DFT results

## TiN(100) (bare), band of the Ti-Cl stretch of Cl bonded to Ti (one mode per cell) at the reacting site after the step HfCl4 → HfCl3* + Cl*, computational cell 1.2 nm² in area
PBEsol results
remark: the product may have lower forms
average bond length for the stretching mode: 2.346 Å

## Mo(110) with no preadsorbed species, band of the B-F stretch of F bonded to B and Mo (one mode per cell) at the reacting site before the step F* + BF2* → BF3 (earlier: BF3 dissociates at its bond to F), computational cell 1.1 nm² in area
rev-vdW-DF2 results
average bond length for the stretching mode: 1.399 Å

## α-cristobalite SiO2(101) with 4.9 single silanols per nm², band of the Si-Cl stretch of Cl bonded to Si (one mode per cell) at the reacting site after the step O-SiMe3* + SiH2Cl2 → O-SiH2Cl* + SiMe3Cl (earlier: SiMe3(NMe2) binds at O-H and loses NMe2 as HNMe2), 1.6 nm² cell
r2SCAN+rVV10 results
remark: the product may have lower forms
average bond length for the stretching mode: 2.060 Å
axial component of the bond's Cartesian interatomic force constant: 13.8 eV/Å²

## OH/Si(111) at 1 ML coverage (one OH atop each surface Si), band of the Si-O stretch of OH bonded to Si (one mode per cell), computational cell 1.2 nm² in area
rev-vdW-DF2 results
remark: an idealized termination
average bond length for the stretching mode: 1.688 Å

## β-Si$_3$N$_4$(0001) functionalized with NH$_2$ at 6.0/nm² and NH at 6.0/nm², band of the symmetric C-H stretch of CH3 bonded to C (2 modes per cell) at the reacting site after the step Ru(dmbd)(CO)3 → Ru(dmbd)(CO)2* + CO (dmbd = 2,3-dimethylbutadiene), computational cell 1.5 nm² in area
PBEsol results
remark: the product may have lower forms
average bond length for the stretching mode: 1.106 Å

## hydroxylated monoclinic HfO2(-111), with 2.3 terminal OH and 2.3 bridging OH per nm², band of the symmetric Hf-O stretch of O bonded to two Hf and Mo (mixed with the antisymmetric Mo-F stretch of F bonded to Hf and Mo; Hf-O stretch of OH bonded to two Hf; one mode per cell) at the reacting site before the step O-MoF5* + H2O → O-MoF4(OH)* + HF (earlier: MoF6 binds at O-H and loses F as HF), 1.3 nm² cell
PBEsol results
remark: other bonds also changed, which the equation doesn't show
average bond length for the stretching mode: 2.156 Å

## adsorbate-free (0001) surface of the α polymorph of Al$_2$O$_3$, band of the Si-O stretch of O bonded to three Al and Si (mixed with the symmetric Al-O stretch of O bonded to three Al and Si; one mode per cell) at the reacting site after the step SiMe3(NMe2) → SiMe3* + NMe2*, computational cell 1.4 nm² in area
PBEsol results
remark: other bonds also changed, which the equation doesn't show; the product may have lower forms
average bond length for the stretching mode: 1.792 Å

## Ir(111) with no preadsorbed species, band of the symmetric N-H stretch of NH2 bonded to two Ir (2 modes per cell) at the reacting site after the step N2H4 → NH2* + NH2* (N2H4 dissociates at its N-N bond), computational cell 1.0 nm² in area
r2SCAN+rVV10 results
remark: the product may have lower forms
average bond length for the stretching mode: 1.016 Å
axial component of the bond's Cartesian interatomic force constant: 40.2 eV/Å²

## amorphous InGaZnO$_4$ with 6.9 OH/nm², band of the Si-O stretch of O bonded to Ga and Si (one mode per cell) at the reacting site before the step O-H* + O-SiH2(NEt2)* → (O)2SiH2* + HNEt2 (earlier: SiH2(NEt2)2 binds at O-H and loses NEt2 as HNEt2), computational cell 1.2 nm² in area
PBEsol results
remark: one small patch, and a learned potential made the glass
average bond length for the stretching mode: 1.633 Å